r2SCAN+rVV10 predicts that orthorhombic antipolar HfO2 (space group No. 61, Pbca) containing uncompensated oxygen vacancies on 1.56% of the O sublattice (clamped to the polar phase's (001) plane at 0% biaxial strain, in its own lowest orientation, Hf32O63 cell) has a Bader charge of Hf (average) of 2.69 e and a Bader charge of O (average) of -1.37 e.